Calculated properties

Compound	Space group	Functional	Result
Ti3ON3	Pm-3m	r²SCAN+rVV10	volume per atom 10.1 Å³/atom
RbGeB₃O₇	No. 33	DFT (r2SCAN)	incompressibility 34 GPa
NaSn₆Ge₂₄TcTe₃₂	No. 8	r²SCAN+rVV10	volume per atom 28.2 Å³/atom
Ba24Zr3TcO31F	P4mm	DFT (r2SCAN)	incompressibility 74 GPa
ScNbFeAl₃	No. 8	DFT (r2SCAN)	volume per atom 16.0 Å³/atom
Cs13LiMgGe16	P21/c	hybrid DFT (HSE06)	calculated lowest direct bandgap 1.86 eV; calculated SOC-corrected band gap 1.79 eV
CsRbCd₂BrCl₅(201) surface	No. 26	r²SCAN+rVV10	γ_surf 0.34 J m-2
CuSc₇Zr₄N₁₂	No. 166	DFT (r2SCAN)	E_form -1.95 eV per atom